PBEsol gives trigonal CdCu2O4Sn in P-3m1 (-3% axial strain along [1-100] at fixed cross-section) (remark: doubtful) a DOS near EF (about ±0.2 eV) of 0.410 states/eV per atom and a strain energy per atom of 6.030 meV per atom. rSCAN predicts that hexagonal Cl2N2NbSc in P-6m2 has an atomic volume of 17.4 A^3/atom. PBEsol predicts that GaAlN2 in Pm (-1.2% biaxial strain in the (010) plane) has an atomic volume of 10.7 A^3/atom. PBEsol gives tetragonal perovskite potassium metaniobate a theoretical energy band gap of 1.54 eV. PBEsol gives rhombohedral ordered Cd0.2Zn0.8S in R3m ((0001) in-plane biaxial strain of +2.4%, no out-of-plane cell relaxation) an average nearest-neighbour interatomic distance of 2.361 Å, a minimum first-shell distance around Cd of 2.494 Å and a d_max from Cd to its first coordination shell of 2.540 Å. PBEsol+D3(BJ) predicts that orthorhombic MgSeO4 (magnesium selenate) in Cmcm (+3% biaxial strain parallel to (001)) has a strain energy per atom of 10.93 meV per atom and an average in-plane stress (tensile positive) of 4.832 GPa. PBEsol gives RbLiMgF4 in P4/mmm (at 2 GPa) (remark: doubtful) a directionally averaged hole effective mass (harmonic mean) of 3.485 m₀. MACE-MPA-0 (machine-learned potential) predicts that trigonal CPtSiSn in P3m1 has a frequency of the lowest Γ-point optical mode (negative values denote imaginary frequencies) of 21.04 cm^-1.